{"formula": "free-standing ZrO2 slab (parent phase: tetragonal P42/nmc, orientation: (101), cation layers: 6)", "case": "indexed on a 3.6 × 3.6 × 5.2 Å cell, with 2 H2O taken up on each face, doped with 2 N for O and 1 O vacancy per 45 Å² cell, dopants in the outermost cation layer", "xc": "PBEsol on r2SCAN+rVV10 geometries", "remark": "the same calculation in r2SCAN+rVV10 missed its lab check", "segregation energy relative to the middle of the film (negative if favorable) [eV per N]": -1.544}
{"formula": "a free-standing (101) film of 6 cation layers cut from anatase (I41/amd) TiO2", "case": "2×1 cell, bare, doped with 1 N for O and 1 F for O per 39 Å² cell, dopants in the outermost cation layer", "xc": "PBEsol on r2SCAN+rVV10 geometries", "remark": "the same calculation in r2SCAN+rVV10 missed its lab check", "segregation energy relative to the middle of the film (negative if favorable) [eV per N]": -0.376}